## Hf3ZrO8 (space group I-42m), -1% biaxial strain in the (001) plane
PET-OMAD-S (machine-learned potential) results
strain energy per atom: 3.880 meV atom⁻¹
direction-averaged in-plane stress σ$_{ip}$ (positive for tension): -5.798 GPa

## Hg2Ge2PAs3 (space group Pc)
SevenNet-l3i5 (machine-learned potential) results
Hill-averaged shear modulus G$_H$: 18.53 GPa
isotropic Young's modulus in the Voigt–Reuss–Hill (VRH) scheme: 50.33 GPa
highest zone-center phonon frequency of the computed cell: 314.2 1/cm
E − E(C2 order, 50% unlike pairs): 1.115 meV atom⁻¹
Voigt-Reuss-Hill Poisson ratio ν$_{VRH}$: 0.358
polycrystalline longitudinal sound velocity: 3.599 km/s

## CuAl3P2S2 (space group P-4m2)
MACE-MPA-0 (machine-learned potential) results
bulk modulus K: 83 GPa

## orthorhombic FeCoPtAu$_5$ (space group Pmm2)
HISS results
N(E) within ~0.2 eV of E$_F$: 0.286 states/eV per atom
spin polarisation in the vicinity of the Fermi level: -22.74 %
maximum local spin moment: 3.655 Bohr magnetons

## ZnSb2SeSCl2 (space group Cm), on the lattice of HgSb2SeSCl2
HSE06 results
computed E$_g$^dir: 1.326 eV
median optical transition energy: 3.798 eV

## Pb4SSeTe2 (space group P4/mmm, no. 123)
SevenNet-l3i5 (machine-learned potential) results
remark: without LO-TO splitting
ω$_{max}$(Γ): 135 1/cm

## monoclinic SnPt$_3$Te$_8$ (space group C2/m)
optB88-vdW results
mean atomic volume: 29 Å³/atom

## monoclinic C$_6$Cl$_2$N$_2$S$_4$ (space group P2$_1$/c), +2.4% biaxial strain in the (001) plane, other dimensions held
HSE06+D3 results
computed E$_g$^dir: 1.624 eV

## PbTe (space group Pm-3m)
TPSS results
N(E) within ~0.2 eV of E$_F$: 0.615 states/eV per atom
average v$_F$: 6.188 10⁵ m/s

## cubic Sr$_2$HgGe (space group Fm-3m)
revTPSS results
mean atomic volume: 30 Å³/atom

## trigonal Hf$_3$S$_4$Te$_2$ (space group P3m1)
rev-vdW-DF2 results
N(E) within ~0.2 eV of E$_F$: 0.265 states/eV per atom

## trigonal In$_4$Ga$_2$Se$_5$S (space group P3m1), at 4 GPa
HSE06+D3 results
lattice parameter a: 3.814 Å
cell length c: 23.52 Å
crystallographic density D$_x$: 5.750 g/cm3
avg. NN distance r$_{NN}$: 2.524 Å
minimum distance from In to its nearest neighbors: 2.486 Å
longest In bond length in the first coordination shell: 2.727 Å

## Ti3Co3Cu4 (space group P3m1)
PBEsol results
mean atomic volume: 12 Å³/atom

## ScZrTaO6 (space group P42nm)
HSE06+BSE results
binding energy of the lowest zero-momentum exciton: 0.457 eV
BSE refractive index at 589 nm: 2.332

## orthorhombic CTe$_2$ (space group Pbcn), -0.8% biaxial strain in the (001) plane
HSEsol results
computed E$_g$^dir: 1.489 eV
hole eff. mass (directional harmonic avg.): 0.449 m0

## B6P3AsSb2 (space group P3m1)
r2SCAN results
Hill-averaged shear modulus G$_H$: 125.4 GPa
isotropic Young's modulus in the Voigt–Reuss–Hill (VRH) scheme: 287.7 GPa
C11: 309.3 GPa
C12: 51.82 GPa
C13: 38.72 GPa

## monoclinic CaMg$_5$Se$_6$ (space group C2/m)
r2SCAN results
hole eff. mass (directional harmonic avg.): 0.413 m0

## GaAl3P2Sb2 (space group Amm2)
HSE06 results
remark: doubtful: it includes the strain energy of another functional's geometry
ΔH$_f$: -0.4 eV atom⁻¹

## tetragonal FePdMn$_2$N (space group P4/mmm)
optB88-vdW+SOC results
magnetic moment per atom: 1.5 Bohr magnetons per atom

## cubic LuPd$_3$B (space group Pm-3m)
PBEsol+SOC results
N(E) within ~0.2 eV of E$_F$: 0.553 states/eV per atom

## orthorhombic Hf$_4$FeCu$_3$ (space group Pmmm), +2.4% biaxial strain in the (001) plane
r2SCAN results
computed band-gap energy: 0.0 eV

## Al5Ga3N8 (space group C222)
HSE06 results
CBM effective mass: 0.33 m0

## tetragonal SrWPO$_2$ (space group P4/mmm), at 4 GPa
LDA results
N(E) within ~0.2 eV of E$_F$: 0.254 states/eV per atom

## trigonal Mn$_2$FePd$_9$ (space group P-3m1)
HSE06 results
mean atomic volume: 15 Å³/atom